Simulation summary

When TaNbCN [P3m1] (2 + 2 superlattice) is calculated with MACE-MPA-0 (machine-learned potential), the ΔEf is -0.62 eV per atom.
We ran PET-OMat-S+D3(BJ) (machine-learned potential) on hexagonal AlBNP [P-6m2, hexagonal] and found that its ΔEf is -0.47 eV per atom.
We ran SevenNet-l3i5 (machine-learned potential) on tetragonal BaSrTiSnO6 [P4mm, tetragonal] (1 + 1 superlattice) and found that its ΔEf is -2.65 eV per atom.
We ran PBEsol on monoclinic LaScTaNbO8 [Cm, monoclinic] (1 + 1 superlattice) and found that its ΔEf is -3.15 eV per atom.
When cubic perovskite lanthanum aluminium oxide is calculated with r2SCAN, the ΔEf is -3.62 eV per atom. As measured, La2Al2O6 (R-3c) has a formation enthalpy of -3588 kJ/mol (298 K).
We ran PBE+D3(BJ) on a sheet of GaS and found that its ΔEf is -0.68 eV per atom.
When In4AlGaAs4Sb2 [P3m1] (2 + 2 superlattice) is calculated with optB88-vdW (remark: doubtful: it includes the strain energy of another functional's geometry), the ΔEf is -0.20 eV per atom.
When tetragonal Cu3Te2 (copper telluride) [P4mm, tetragonal] is calculated with PBE, the ΔEf is -0.01 eV per atom.
When orthorhombic HfVSiGe [Pmm2, orthorhombic] is calculated with MS2 (remark: doubtful: it includes the strain energy of another functional's geometry), the ΔEf is -0.29 eV per atom.
When monoclinic Co-Ni-Pt-Cu compound Co4NiPtCu2 [P2/m, monoclinic] (2 + 2 superlattice) is calculated with PBEsol, the ΔEf is 0.10 eV per atom.
When orthorhombic Si6GeCSn4 [Pmn21, orthorhombic] (2 + 2 superlattice) is calculated with PBEsol, the ΔEf is 0.33 eV per atom.
We ran MACE-MPA-0 (machine-learned potential) on monoclinic Ni4GeSi3 [Pm, monoclinic] and found that its ΔEf is -0.46 eV per atom.